Q: What does transition-state theory on r²SCAN+rVV10 give for the reaction N-H* + SiH2I2 → N-SiHI2* + H2 (first ligand exchange) on NH2/NH-terminated β-Si3N4(0001) (6.0 and 6.0 nm⁻², respectively) (lateral cell size 1.50 nm²) (remark: this method missed its lab check on barriers)?
A: The log10 surface reaction rate constant (s⁻¹, from the adsorbed state, 300 °C) is 1.3 and the log10 surface reaction rate constant (s⁻¹, from the adsorbed state, 400 °C) is 3.0.

Task: estimate the a collision-limit estimate on ωB97M-V//PBE0-D3(BJ) result for the gas-phase reaction AlH2(OEt) → AlH2 + OEt (remark: not checked against measurements).
Answer: upper-bound log10 k(p→∞) at 200 °C, with k in s⁻¹ -34.8, upper-bound log10 k(p→∞) at 300 °C, with k in s⁻¹ -25.5 and upper-bound log10 k(p→∞) at 400 °C, with k in s⁻¹ -19.0

Q: What does rev-vdW-DF2 give for the cyclo[CH(O)CHCHCHCH] surface species on molybdenum (321)?
A: The total net Bader charge summed over the adsorbate atoms is -1.58 e, the ΔΦ upon adsorption (1 adsorbate per 1.11 nm²) is -0.40 eV and the highest harmonic vibrational frequency of the adsorbate is 3049 cm^-1.

Task: estimate the HSE06-D3(BJ)//r²SCAN+rVV10 result for the etch step (*Ge)GeF3 + HCl(g) → *GeH + GeClF3(g) (HCl breaking the last Ge-Ge back bond; once the site has reacted with 2 HF) on Ge(100)-(2×1):H with one H per dimer atom (1.28 nm² slab model) (remark: not checked against measurements; may include the relief of strain in an etched pit; other bonds change too).
Answer: energy of reaction for infinitely separated reactants and products 1.50 eV and reaction energy ΔEr (free reactants to adsorbed products, desorption excluded) 1.05 eV

Q: What does LAK on r²SCAN geometries give for a Ga atom (bonded to 5 O at 1.86 to 2.03 Å) in a-In-Ga-O (cation ratio In:Ga = 2:1) (non-defective cell, melt-quench realization 2) (remark: such values missed their lab check; a learned potential made the glass)?
A: The gallium-71 quadrupolar coupling C_Q is 19.3 MHz.

Task: estimate the r²SCAN+rVV10 with PBEsol's Born charges and ε∞ result for rutile-phase TiO2 with 3 gallium substituted for titanium and 1 interstitial gallium for every 16 formula units (stress-free P1 phase, most stable arrangement tested, ideal rutile frame with a ≤ b, single-domain state at fixed strain and 0 K) (remark: this method missed its lab check; the rutile cell can't hold a distortion that may lower it; undoped rutile TiO2 comes out much too soft).
Answer: minimum principal static relative permittivity 37.1, intermediate principal static dielectric constant 47.5 and maximum principal static relative permittivity 52.9

Q: What does ωB97X-D3(BJ) give for gaseous CHF2CF2CHF2⁺ (doublet, cation of: 1,1,2,2,3,3-hexafluoropropane)?
A: The minimum Hirshfeld atomic charge q(F) is -0.03 e, the maximum Hirshfeld partial charge among the F atoms is 0.05 e, the minimum Hirshfeld group charge q(CH) is 0.27 e, the max. signed Hirshfeld charge on one CH group is 0.39 e, the partial charge (Hirshfeld) of the C not bound to any H is 0.21 e and the lowest Hirshfeld spin population among the fluorine atoms is 0.00.

Q: What does ωB97X-D3(BJ) give for gaseous InH(OEt) (name: ethoxohydridoindium)?
A: The ZPE is 2.034 eV.

Q: What does HISS give for a vacancy of Zr in monoclinic ZrO2 (P21/c) (net spin 0 μB at charge -2 and 1 μB at charge -3, in a metastable form at charge -2) (remark: one charge is never the lowest (negative U); this method missed its lab check)?
A: The (2-/3-) level relative to the valence band maximum is 2.38 eV and the (2-/3-) level's depth below the conduction band minimum is 3.76 eV.

Task: estimate the detailed balance with unit sticking on r²SCAN+rVV10//rev-vdW-DF2 result for NCCHO on Cu(111) (remark: the same calculation in rev-vdW-DF2 missed its lab check on binding energies).
Answer: log10(k_des/s⁻¹) at 200 °C 5.5, log10(k_des/s⁻¹) at 300 °C 7.5 and log10(k_des/s⁻¹) at 400 °C 8.8

Task: estimate the ωB97M-V/SMD//B3LYP-D4 with no outer waters result for the aqueous species Ni(C2H3N3)(H2O)5²⁺ (octahedral, triplet, ligand bound by 1 ring N, protonated at ring N; ligand, in any protonation state: 1,2,3-triazole) (remark: a structure keeps a stray imaginary mode).
Answer: Wiberg bond order of the Ni–N(ring) bond 0.23 and Ni–O(H2O) WBI 0.16

Q: What does rev-vdW-DF2 give for 5L WSe2 (AbA/CaC/AbA/CaC/AbA stacking) (site order: bottom to top, uppercase = anion) (remark: not checked against measurements)?
A: The vertical distance between the adjacent surface atomic planes of layers 1 and 2, counted from the bottom is 3.186 angstrom, the vertical distance between the adjacent surface atomic planes of layers 2 and 3, counted from the bottom is 3.186 angstrom, the vertical distance between the adjacent surface atomic planes of layers 3 and 4, counted from the bottom is 3.186 angstrom and the vertical distance between the adjacent surface atomic planes of layers 4 and 5, counted from the bottom is 3.186 angstrom.

Task: estimate the r²SCAN on HSE06 geometries result for Fe on Si's site in Si2N2O (Cmc21) (charge -2, spin 2, about C1 symmetry).
Answer: spin population summed over all Fe atoms 3.54 electrons, spin population summed over all N atoms 0.26 electrons, spin population summed over all O atoms 0.12 electrons and spin population summed over all Si atoms 0.07 electrons

Q: What does ωB97M-V//r²SCAN+rVV10 give for the reaction Ru(EtCp)* + H2 → RuH* + EtCpH on amorphous Ta2O5 with 4.7 OH per nm², carrying the product of O-H* + Ru(EtCp)2 → O-Ru(EtCp)* + EtCpH (1.27 nm² cell) (remark: not checked against measurements; a structure isn't fully relaxed; one patch of a glass that a learned potential made; other bonds change too; the slab has a lower form)?
A: The reaction energy including product desorption, relative to the separated reactants is 4.09 eV and the by-product desorption energy is 3.69 eV.

Q: What does RPBE give for nitrogen displaced off-center from the silicon lattice site in Rh2 Si1 (Pnma, orthorhombic) (remark: not checked against measurements)?
A: The formation energy above that of the most favorable N site, at the Rh-rich extreme where the formation energy of a native defect falls to zero is 0.00 eV, the formation energy above that of the most favorable N site, at the Si-rich extreme where the formation energy of a native defect falls to zero is 1.63 eV and the formation energy relative to the most stable N site, at the midpoint of the chemical potential range is 0.09 eV.

Q: What does transition-state theory on HSE06-D3(BJ)//r²SCAN+rVV10 give for the reaction GaCH3(g) + H* → GaH(CH3)* (insertion in a surface bond) at a surface In atom on H-covered InN(0001) surface (H-covered to 0.75 monolayer, 1.30 nm² periodic surface cell) (remark: not checked against measurements)?
A: The log10 k_ads→TS (k in s⁻¹) at 400 °C is 5.4, the log10 k_ads→TS (k in s⁻¹) at 550 °C is 6.8 and the log10 k_ads→TS (k in s⁻¹) at 700 °C is 7.7.